CuAuSn (R-3m) by PBEsol+D3(BJ) -> density of states within about 0.2 eV of the Fermi level 0.353 states/eV per atom
GeSb<sub>4</sub>Se<sub>7</sub> (P-3m1) by optPBE-vdW (remark: without LO-TO splitting) -> highest zone-center phonon 199 cm-1
AlVO<sub>4</sub> (aluminum vanadate) (C2/m) by HSE12 -> volume 10 Å³/atom
FrTl2TaO4 (I-42m) by DFT-LDA -> hole mass (harmonic mean over directions) 0.666 m_e
Ge<sub>7</sub>C (Amm2), +0.8% biaxial strain in the (001) plane by GGA-PBEsol -> volume 20 Å³/atom
NiCuSb<sub>2</sub> (P-3m1), +1% biaxial strain in the (11-20) plane by CHGNet 0.3.0 (machine-learned potential) -> lowest optical phonon at the zone centre (negative if imaginary) 50.42 cm⁻¹
rhombohedral Pb2HfNbO6 (#160) by SevenNet-l3i5 (machine-learned potential) (remark: without LO-TO splitting) -> highest zone-center phonon 711 cm-1
Zr<sub>4</sub>CO (P2/m) by GGA-PBEsol -> lowest optical phonon at the zone centre (negative if imaginary) 113.0 cm⁻¹